DFT results

compound, symmetry, system, theory, remark, net magnetization [μB/atom]
Nb7Mn6 (10-11), R-3m, 4.2 Å film, DFT (PBEsol), -, 0.6
MnPt4Co5, P4/m, -, N12, -, 1.3
Hf2ZrCrN4, Pmmm, -, DFT (PBEsol), -, 0.3
Ti2Co7, -, "slab model of the (001) surface, about 12 Å thick, with Ni for the outermost Co", DFT (r2SCAN), doubtful, 0.8